P21/c monoclinic ZrO2 with 12.5% La and 6.25% Ge cation-site substitution and 3.12% compensating O-site vacancies, stress-free, one quasi-random Zr26La4Ge2O62 cell | r2SCAN+rVV10 | effective coordination number of La 6.4 | mean bond length of La 2.381 Å | effective coordination number of Zr 6.5 | mean bond length of Zr 2.140 Å | effective coordination number of Ge 5.3 | mean bond length of Ge 1.892 Å
ZrO2 (polar orthorhombic, No. 29) doped with La and Nb on 6.25% and 6.25% of the cation sites respectively, (001) film at 0% biaxial strain, one quasi-random Zr28La2Nb2O64 cell | r2SCAN+rVV10 | effective coordination number of La 6.9 | mean bond length of La 2.377 Å | effective coordination number of Zr 6.7 | mean bond length of Zr 2.147 Å | effective coordination number of Nb 6.3 | mean bond length of Nb 2.040 Å
ZrO2:La (tetragonal P42/nmc, 12.5 cat.% La, compensating V_O at 3.12% of O sites, dopants sequentially filling adjacent cation planes ⊥ polar-phase c axis), stress-free, Zr28La4O62 cell | r2SCAN+rVV10 (remark: the tetragonal cell is distorted, and is tetragonal only on average) | effective coordination number of La 7.3 | mean bond length of La 2.437 Å | effective coordination number of Zr 6.6 | mean bond length of Zr 2.150 Å | effective coordination number of O 3.3 | mean bond length of O 2.166 Å
centrosymmetric orthorhombic (Pbcn) Hf0.5Zr0.5O2 with La dopants on 3.12% and Ta dopants on 3.12% of the metal sites, stress-free, one quasi-random Hf15Zr15LaTaO64 cell | r2SCAN+rVV10 | effective coordination number of La 6.3 | mean bond length of La 2.376 Å | effective coordination number of Hf 5.8 | mean bond length of Hf 2.081 Å | effective coordination number of Zr 5.8 | mean bond length of Zr 2.097 Å
HfO2:La (Pca2₁, 12.5% cation-site substitution, 3.12% of O sites vacant for charge balance), (001) film at -2% biaxial strain, one quasi-random Hf28La4O62 cell | r2SCAN+rVV10 (remark: the polar phase is strongly distorted) | effective coordination number of La 7.4 | mean bond length of La 2.422 Å | effective coordination number of Hf 6.5 | mean bond length of Hf 2.113 Å | effective coordination number of O 3.2 | mean bond length of O 2.125 Å
La-doped tetragonal (P42/nmc) HfO2 with La on 6.25% of cation sites and compensating vacancies on 1.56% of O sites, clamped to the polar phase's (111) plane at -1% biaxial strain, in its own lowest orientation, one quasi-random Hf30La2O63 cell | r2SCAN+rVV10 (remark: the tetragonal cell is distorted, and is tetragonal only on average) | effective coordination number of La 7.9 | mean bond length of La 2.446 Å | effective coordination number of Hf 6.6 | mean bond length of Hf 2.131 Å | effective coordination number of O 3.3 | mean bond length of O 2.140 Å
monoclinic (P21/c) ZrO2 with La on 6.25% of the cation sites and compensating vacancies on 1.56% of the O sites, clamped to the polar phase's (111) plane at +1% biaxial strain, in its own lowest orientation, one quasi-random Zr30La2O63 cell | r2SCAN+rVV10 | effective coordination number of La 6.1 | mean bond length of La 2.372 Å | effective coordination number of Zr 6.6 | mean bond length of Zr 2.135 Å | effective coordination number of O 3.3 | mean bond length of O 2.137 Å
antipolar orthorhombic (Pbca) Hf0.5Zr0.5O2 with La on 6.25% of the cation sites and compensating vacancies on 1.56% of the O sites, clamped to the polar phase's (001) plane at +2% biaxial strain, in its own lowest orientation, one quasi-random Hf15Zr15La2O63 cell | r2SCAN+rVV10 | effective coordination number of La 6.5 | mean bond length of La 2.402 Å | effective coordination number of Hf 6.7 | mean bond length of Hf 2.146 Å | effective coordination number of Zr 6.6 | mean bond length of Zr 2.158 Å
6.25 cat.% La + 6.25 cat.% Y co-doped tetragonal ZrO2 (P42/nmc) with compensating O vacancies on 3.12% of O sites, stress-free, one quasi-random Zr28La2Y2O62 cell | r2SCAN+rVV10 | effective coordination number of La 7.8 | mean bond length of La 2.438 Å | effective coordination number of Zr 6.8 | mean bond length of Zr 2.158 Å | effective coordination number of Y 7.2 | mean bond length of Y 2.322 Å
antipolar orthorhombic (Pbca) Hf0.5Zr0.5O2 with La on 6.25% of the cation sites, Si on 3.12% of the cation sites and compensating vacancies on 1.56% of the O sites, stress-free, one quasi-random Zr15Hf14La2SiO63 cell | r2SCAN+rVV10 | effective coordination number of La 6.6 | mean bond length of La 2.405 Å | effective coordination number of Hf 6.6 | mean bond length of Hf 2.126 Å | effective coordination number of Zr 6.7 | mean bond length of Zr 2.149 Å
ZrO2 (polar orthorhombic, No. 29) doped with La and W on 6.25% and 3.12% of the cation sites respectively, stress-free, one quasi-random Zr29La2WO64 cell | r2SCAN+rVV10 | effective coordination number of La 6.8 | mean bond length of La 2.376 Å | effective coordination number of Zr 6.6 | mean bond length of Zr 2.147 Å | effective coordination number of W 5.9 | mean bond length of W 1.955 Å